crystal  space group  system  theory  result
GaInS3  Cm  -0.75% equibiaxial strain in (010)  PET-MAD-S 1.6+D3(BJ) (machine-learned potential)  E_strain 0.959 meV per atom; direction-averaged in-plane stress σ_ip (positive for tension) -0.982 GPa
Sn2SiGeO8  Immm  +3% equibiaxial strain in (001)  MACE-MPA-0 (machine-learned potential)  E_strain 33.06 meV per atom; direction-averaged in-plane stress σ_ip (positive for tension) 15.52 GPa
γ-Ni3Mo  -  +1.5% [010]/[001] shear strain  MACE-MPA-0 (machine-learned potential)  E_strain 0.898 meV per atom; stress in shear 1.602 GPa
AlB2P3  P3m1  -1% uniaxial strain parallel to [0001]  PET-OMAD-S (machine-learned potential)  E_strain 1.148 meV per atom; uniaxial normal stress (compression negative) -2.668 GPa
Cd5LiO3F5  R3m  +1% equibiaxial strain in (0001)  SevenNet-l3i5+D3(BJ) (machine-learned potential)  E_strain 1.012 meV per atom; direction-averaged in-plane stress σ_ip (positive for tension) 1.058 GPa
Al3GaN4  R-3m  +1.5% biaxial strain in (11-20), no Poisson relaxation  PBE  E_strain 7.409 meV per atom; direction-averaged in-plane stress σ_ip (positive for tension) 8.943 GPa
wurtzite indium(III) arsenide  -  +1.2% equibiaxial strain in (11-20)  SevenNet-l3i5 (machine-learned potential)  E_strain 2.254 meV per atom; direction-averaged in-plane stress σ_ip (positive for tension) 1.014 GPa
Co4HfZrSi4  C2/m  -0.75% biaxial strain in the (100) plane  PET-OMAD-S (machine-learned potential)  E_strain 1.463 meV per atom; direction-averaged in-plane stress σ_ip (positive for tension) -2.431 GPa
Sn2Ge2SeTe3  Pm  -1.5% uniaxial strain along [100]  rev-vdW-DF2  E_strain 0.453 meV per atom; uniaxial normal stress (compression negative) -0.306 GPa
tetragonal strontium titanium oxide  I4/mcm  -0.75% equibiaxial strain in (001)  PBEsol  E_strain 1.525 meV per atom; direction-averaged in-plane stress σ_ip (positive for tension) -2.508 GPa
Al4Ni3Co  R-3m  +3% biaxial strain in (0001), no Poisson relaxation  CHGNet 0.3.0 (machine-learned potential)  E_strain 23.91 meV per atom; direction-averaged in-plane stress σ_ip (positive for tension) 10.04 GPa
MgSn5O6  P4mm  +0.75% equibiaxial strain in (001)  PET-OMAD-S+D3(BJ) (machine-learned potential)  E_strain 1.033 meV per atom; direction-averaged in-plane stress σ_ip (positive for tension) 1.369 GPa
rhombohedral perovskite caesium germanium chloride  -  +1.5% biaxial strain in (0001), no Poisson relaxation  SevenNet-l3i5 (machine-learned potential)  E_strain 0.985 meV per atom; direction-averaged in-plane stress σ_ip (positive for tension) 0.299 GPa
4H-zinc(II) sulfide  P63mc  -2.25% equibiaxial strain in (0001)  PBE+D3(BJ)  E_strain 8.710 meV per atom; direction-averaged in-plane stress σ_ip (positive for tension) -3.347 GPa
BST 50/50  Fm-3m  +3% [110]/[001] shear strain  PET-OMAD-S (machine-learned potential)  E_strain 4.050 meV per atom; stress in shear 3.556 GPa
InAlAsBi  Pmm2  -2% biaxial strain in the (100) plane  PBEsol+D3  E_strain 7.332 meV per atom; direction-averaged in-plane stress σ_ip (positive for tension) -1.923 GPa
CdSn3O4  C2/m  +3.6% biaxial strain in (001), no Poisson relaxation  rev-vdW-DF2  E_strain 16.94 meV per atom; direction-averaged in-plane stress σ_ip (positive for tension) 4.276 GPa
Ag  Fm-3m  -1% uniaxial strain along [001]  EAM (force field)  E_strain 0.279 meV per atom; uniaxial normal stress (compression negative) -0.514 GPa
PbSiO3  Pm-3m  -1.6% biaxial strain in the (111) plane  PET-OMat-S (machine-learned potential)  E_strain 9.151 meV per atom; direction-averaged in-plane stress σ_ip (positive for tension) -8.913 GPa
GeSiO4  Cmmm  +3% biaxial strain in (001), no Poisson relaxation  SevenNet-l3i5+D3(BJ) (machine-learned potential)  E_strain 23.54 meV per atom; direction-averaged in-plane stress σ_ip (positive for tension) 13.29 GPa
Cu5Ag3O4  Cm  +1.5% equibiaxial strain in (001)  PBEsol  E_strain 0.665 meV per atom; direction-averaged in-plane stress σ_ip (positive for tension) 0.525 GPa
SrBaSi4  I-4m2  -0.75% equibiaxial strain in (001)  PET-OMAD-S (machine-learned potential)  E_strain 0.841 meV per atom; direction-averaged in-plane stress σ_ip (positive for tension) -0.791 GPa
Ga3PSb2  Imm2  -3.6% biaxial strain in (010), no Poisson relaxation  r2SCAN  E_strain 35.45 meV per atom; direction-averaged in-plane stress σ_ip (positive for tension) -6.516 GPa
tetragonal silicon(IV) sulfide  -  +1.5% equibiaxial strain in (001)  LDA  E_strain 0.455 meV per atom; direction-averaged in-plane stress σ_ip (positive for tension) 0.290 GPa